compound; symmetry; method; result
Ni5GeSn; P4/mmm, no. 123; PBEsol; "density of states within about 0.2 eV of the Fermi level 0.511 states/eV per atom; shear modulus (Hill average) 65.33 GPa; Young's modulus (Hill average) 173.8 GPa; elastic constant C11 215.2 GPa; elastic constant C12 130.6 GPa; elastic constant C13 155.0 GPa"
Rh2CuAl3; Cmmm; r2SCAN-L; density of states within about 0.2 eV of the Fermi level 0.426 states/eV per atom
Nb6AlGa; Pm-3; HSE06; density of states within about 0.2 eV of the Fermi level 1.011 states/eV per atom
SrIrZn2; R3m; LDA; "density of states within about 0.2 eV of the Fermi level 0.469 states/eV per atom; mean Fermi velocity 4.358 10⁵ m/s"
Al2Cu; C2/m; r2SCAN; "density of states within about 0.2 eV of the Fermi level 0.290 states/eV per atom; Drude plasma energy (mean over directions) 8.342 eV; resistivity times mean free path, ρλ (mean over directions) 8.295 10⁻¹⁶ Ω m²"
AuNi2Zn; I-4m2, no. 119; HSEsol; "density of states within about 0.2 eV of the Fermi level 0.435 states/eV per atom; mean Fermi velocity 5.634 10⁵ m/s"
ZrVNiSi3; Amm2, no. 38; MS-B86bl; density of states within about 0.2 eV of the Fermi level 0.680 states/eV per atom
MgNi2Al; P4/mmm, no. 123; r2SCAN+rVV10; "density of states within about 0.2 eV of the Fermi level 0.533 states/eV per atom; mean Fermi velocity 4.838 10⁵ m/s"